With DFT-HSE06, we obtain for polar orthorhombic ZrO2 (space group 29) with cation-site Cd at 9.38% and compensating O vacancies on 4.69% of the O sublattice (unstressed, disorder represented by a single Zr29Cd3O61 quasirandom cell) (remark: not checked against measurements; the polar phase is strongly distorted) a calculated energy gap (counting any defect levels) of 4.89 eV.
Calculations on the antipolar Pbca phase of Hf0.75Zr0.25O2 with uncompensated oxygen vacancies at 3.12% of the oxygen sites (unstressed, disorder represented by a single Hf24Zr8O62 quasirandom cell) with HSE06 on r2SCAN+rVV10 geometries (remark: not checked against measurements) yield a calculated energy gap (counting any defect levels) of 2.48 eV.
With HSE06 on r2SCAN+rVV10 geometries, we obtain for La,Si-codoped m-ZrO2 (P21/c), 12.5% La and 6.25% Si per cation site, compensating V_O on 3.12% of O sites (unstressed, disorder represented by a single Zr26La4Si2O62 quasirandom cell) (remark: not checked against measurements) a calculated energy gap (counting any defect levels) of 5.16 eV.
Calculations on brookite-phase TiO2 with 2 gallium substituted for titanium and 1 oxygen vacancy for every 16 formula units (most stable of the configurations tested, unstressed, P1 space group) with HSE06 on r2SCAN+rVV10 geometries (remark: not checked against measurements; the brookite cell's phonons weren't tested) yield a calculated energy gap of 4.00 eV.